GGA-PBEsol gives AlInPSb (space group Pmm2, orthorhombic) (-2% [001] uniaxial strain) an energy relative to the unstrained structure of 1.758 meV per atom and a uniaxial tensile stress (negative in compression) of -1.014 GPa.

PET-OMAD-S (machine-learned potential) gives ZnMgO2 (space group Pmn21, orthorhombic) (+1% (001) biaxial strain) an energy relative to the unstrained structure of 1.457 meV per atom and a mean in-plane stress (negative in compression) of 1.896 GPa.

GFN1-xTB (tight binding) gives columbite TiO2 (-0.5% [001] uniaxial strain) an energy relative to the unstrained structure of 0.151 meV per atom and a uniaxial tensile stress (negative in compression) of -1.074 GPa.

CHGNet 0.3.0 (machine-learned potential) predicts that BaSrHfTiO6 (space group P4/nmm) (-2.25% biaxial strain in the (001) plane, other dimensions held) has an energy relative to the unstrained structure of 17.88 meV per atom and a mean in-plane stress (negative in compression) of -9.935 GPa.

PBE+D3(BJ) predicts that NbW3Se5Te3 (space group Cm) (+3% biaxial strain in the (100) plane, other dimensions held) has an energy relative to the unstrained structure of 21.80 meV per atom and a mean in-plane stress (negative in compression) of 5.178 GPa.

PET-OMat-S (machine-learned potential) predicts that Cd4SSe2Te (space group P3m1, trigonal) (+1.5% (0001) biaxial strain, out-of-plane dimension fixed) has an energy relative to the unstrained structure of 4.029 meV per atom and a mean in-plane stress (negative in compression) of 1.360 GPa.

PET-OMAD-S+D3(BJ) (machine-learned potential) gives AlGaCu2S4 (space group I-4, tetragonal) (+2.25% (001) biaxial strain, out-of-plane dimension fixed) an energy relative to the unstrained structure of 10.44 meV per atom and a mean in-plane stress (negative in compression) of 4.005 GPa.

DFT-LDA predicts that K2NiF4-type ZrSr2O4 (-1.6% [001] uniaxial strain) has an energy relative to the unstrained structure of 2.877 meV per atom and a uniaxial tensile stress (negative in compression) of -3.739 GPa.

PBE+D3(BJ) predicts that SnTiS3Se (space group P3m1, trigonal) (-3% (0001) biaxial strain) has an energy relative to the unstrained structure of 21.05 meV per atom and a mean in-plane stress (negative in compression) of -5.334 GPa.

Tersoff (force field) predicts that diamond (C) (under uniaxial strain of -1.5% in the [110] direction, other dimensions fixed) has an energy relative to the unstrained structure of 5.008 meV per atom and a uniaxial tensile stress (negative in compression) of -19.09 GPa.

PET-MAD-S 1.6+D3(BJ) (machine-learned potential) predicts that GeSi3C3Sn (space group Cm, monoclinic) (+3% [100] uniaxial strain) has an energy relative to the unstrained structure of 9.391 meV per atom and a uniaxial tensile stress (negative in compression) of 7.235 GPa.

MACE-MPA-0 (machine-learned potential) gives ilmenite-type MnCoO3 (-0.8% (0001) biaxial strain) (remark: not the ground state) an energy relative to the unstrained structure of 1.267 meV per atom and a mean in-plane stress (negative in compression) of -2.460 GPa.

PET-OMAD-S (machine-learned potential) predicts that SnSi5Ge6 (space group Cm, monoclinic) (-2.4% [100] uniaxial strain) has an energy relative to the unstrained structure of 5.041 meV per atom and a uniaxial tensile stress (negative in compression) of -2.965 GPa.

SevenNet-0+D3(BJ) (machine-learned potential) gives AlGa3N4 (space group P-43m, cubic) (under uniaxial strain of +1% in the [111] direction, other dimensions fixed) an energy relative to the unstrained structure of 1.302 meV per atom and a uniaxial tensile stress (negative in compression) of 3.688 GPa.

GGA-PBE gives Bi3Sr4 (space group I-43d, cubic) (+1.2% [111] uniaxial strain) an energy relative to the unstrained structure of 0.436 meV per atom and a uniaxial tensile stress (negative in compression) of 0.316 GPa.

SevenNet-l3i5 (machine-learned potential) gives a nanosheet of NbHfS4 (uniaxial Δa/a_0 = +2.4% at fixed transverse dimensions, with a the shortest lattice vector) an energy relative to the unstrained structure of 4.432 meV per atom and a uniaxial membrane stress (negative in compression) of 1.625 N/m.

PET-OMAD-S+D3(BJ) (machine-learned potential) gives MgZn4CdO6 (space group P3m1) (-0.8% biaxial strain in the (0001) plane) an energy relative to the unstrained structure of 0.855 meV per atom and a mean in-plane stress (negative in compression) of -1.449 GPa.

SevenNet-l3i5 (machine-learned potential) predicts that L12 MnNi3 (space group Pm-3m) (-1.5% biaxial strain in the (001) plane) has an energy relative to the unstrained structure of 3.189 meV per atom and a mean in-plane stress (negative in compression) of -3.096 GPa.

PET-OMat-S (machine-learned potential) gives Ni2BaP2 (space group I4/mmm, tetragonal) (-1% (001) biaxial strain) an energy relative to the unstrained structure of 0.940 meV per atom and a mean in-plane stress (negative in compression) of -0.810 GPa.

PET-MAD-S 1.6 (machine-learned potential) gives Co3Ti3Ge2Si (space group P-6, hexagonal) (+2% (0001) biaxial strain) an energy relative to the unstrained structure of 7.200 meV per atom and a mean in-plane stress (negative in compression) of 4.213 GPa.

GFN1-xTB (tight binding) predicts that SiGe (space group R3m) (+2.4% biaxial strain in the (0001) plane, other dimensions held) has an energy relative to the unstrained structure of 13.97 meV per atom and a mean in-plane stress (negative in compression) of 3.751 GPa.

r²SCAN predicts that SrBi2Ta2O9 (space group I4/mmm) (-3% biaxial strain in the (001) plane) (remark: doubtful: two programs disagree under PBEsol) has an energy relative to the unstrained structure of 29.31 meV per atom.

CHGNet 0.3.0 (machine-learned potential) gives Zn2SeTe (space group R3m, rhombohedral) (+2% [0001] uniaxial strain) an energy relative to the unstrained structure of 1.004 meV per atom and a uniaxial tensile stress (negative in compression) of 0.626 GPa.

CHGNet 0.3.0 (machine-learned potential) predicts that Ta2O5 (space group Pmmn, orthorhombic) (+2.25% (010) biaxial strain) has an energy relative to the unstrained structure of 10.96 meV per atom and a mean in-plane stress (negative in compression) of 4.880 GPa.

PBEsol+D3(BJ) predicts that SnO (space group Pmn21, orthorhombic) (-1% [001] uniaxial strain) (remark: doubtful: it relaxed to a cell whose proportions differ from the given one's by over 8%) has an energy relative to the unstrained structure of 0.228 meV per atom and a uniaxial tensile stress (negative in compression) of -0.532 GPa.

r²SCAN gives Nb2Zr3HfN6 (space group P3m1, trigonal) (+1% (0001) biaxial strain) (remark: doubtful) an energy relative to the unstrained structure of 3.243 meV per atom.

r²SCAN gives AlMgPO5 (space group P21/c, monoclinic) (shear strain of +1.12% between the [010] and [001] directions) an energy relative to the unstrained structure of 0.238 meV per atom and a shear stress of 0.547 GPa.

r²SCAN gives α-GaN (+1.5% (0001) biaxial strain, out-of-plane dimension fixed) an energy relative to the unstrained structure of 8.160 meV per atom and a mean in-plane stress (negative in compression) of 7.396 GPa.

MACE-MPA-0 (machine-learned potential) gives TiV2W3N6 (space group Imm2) (+3% uniaxial strain along [001], other dimensions held) an energy relative to the unstrained structure of 14.37 meV per atom and a uniaxial tensile stress (negative in compression) of 15.02 GPa.

GGA-PBEsol gives Ge2Si (space group P3m1, trigonal) (+0.75% [11-20] uniaxial strain) an energy relative to the unstrained structure of 0.511 meV per atom and a uniaxial tensile stress (negative in compression) of 1.011 GPa.

MACE-MPA-0 (machine-learned potential) predicts that monoclinic Sn5Cu6 (-3% (001) biaxial strain) has an energy relative to the unstrained structure of 12.98 meV per atom and a mean in-plane stress (negative in compression) of -3.954 GPa.

PBEsol+D3 gives wurtzite ZnSe (space group P63mc, hexagonal) (+3% (0001) biaxial strain) an energy relative to the unstrained structure of 15.84 meV per atom and a mean in-plane stress (negative in compression) of 3.479 GPa.